First-principles data

- gas-phase reaction Hf(CH3O)3Cp + Si(OH)(NH2)3 → Hf(OSi(NH2)3)(CH3O)3 + CpH, second reactant: a molecular model of a silanol on nitride; surface modeled: silicon nitride: PBE0-D3(BJ)//ωB97X-D3(BJ) (remark: not checked against measurements; another of the model's groups binds in the highest saddle, which may lie too low) activation enthalpy at 298 K relative to the separated reactants on the singlet surface 3.8 kJ mol⁻¹
- gas-phase ligand exchange WH2Cp2 + Al(CH3)3 → WH(CH3)Cp2 + AlH(CH3)2: r2SCAN-D4//ωB97X-D3(BJ) (remark: not checked against measurements) activation enthalpy at 298 K relative to the separated reactants on the singlet surface 141.5 kJ mol⁻¹
- gas-phase reaction TaCl4(NiPr2) → TaHCl4 + iPrN=CMe2: CCSD(T)//PBE0-D3(BJ) (remark: not checked against measurements; the saddle lies below the separated products) one-step enthalpy of the transition state relative to the reactants at 298 K 186.4 kJ mol⁻¹
- the gas-phase reaction TaCl4(OiPr) → TaHCl4 + Me2CO: r2SCAN-D4//PBE0-D3(BJ) (remark: not checked against measurements; the saddle lies below the separated products; a structure keeps a stray imaginary mode) one-step enthalpy of the transition state relative to the reactants at 298 K 159.7 kJ mol⁻¹